PBE+D3(BJ) gives Hf2SnTe6 (P-3m1) a computed band gap Eg of 0.00 eV. DFT (PBE) predicts that intermetallic MoW5 (#65) has a density of 17.50 g/cm³, a mean nearest-neighbour distance of 2.751 Å, a lattice constant a of 3.178 Å, a b-axis length of 13.49 Å, a unit-cell parameter c of 4.495 Å and a ⟨dNN⟩ (Mo site, 8-fold coordination) of 2.752 Å. PBE+D3(BJ) predicts that zinc-blende cadmium selenide has a computed minimum direct band gap of 0.547 eV. Experiment gives it a band gap of 1.7 eV (zincblende, 300 K). CHGNet 0.3.0 (machine-learned potential) gives Ti5Nb5Ge6 (Amm2) an atomic volume of 17.0 A^3/atom. DFT (PBEsol) predicts that Mg2AsH (#123) has an average DOS within approximately ±0.2 eV of the Fermi level of 0.085 states/eV per atom, a shear modulus (VRH average) of 40.68 GPa, a Hill-averaged Young's modulus of 100.0 GPa, a single-crystal elastic constant C11 of 116.8 GPa, a single-crystal elastic constant C12 of 44.95 GPa and a single-crystal elastic constant C13 of 18.79 GPa. GW (G0W0 from PBE) gives HfGe2TiO8 (C2/m) a computed band gap Eg of 3.13 eV. DFT (PBEsol) gives Ba8As4OH2 (#139) (-0.5% uniaxial deformation along [001]) an atomic volume of 29.6 A^3/atom. DFT (LDA) gives the niobium platinum silicide NbPt2Si3 (#26) an average DOS within approximately ±0.4 eV of the Fermi level of 0.303 states/eV per atom. WC gives intermetallic Au6InSn (#123) an average DOS within approximately ±0.2 eV of the Fermi level of 0.334 states/eV per atom. DFT (r2SCAN) gives In4Ga2P3As3 (#8) (+5.4% shear deformation between [001] and [010]) an energy relative to the unstrained structure of 5.609 meV per atom and a shear stress of 1.327 GPa. PBE+D3(BJ) predicts that 1T-hafnium diselenide (#164) has an atomic volume of 24.2 A^3/atom. DFT (PBE) gives the scandium indium aluminum nitride Sc2InAlN4 (#12) (remark: doubtful) a me* of 0.64 m₀.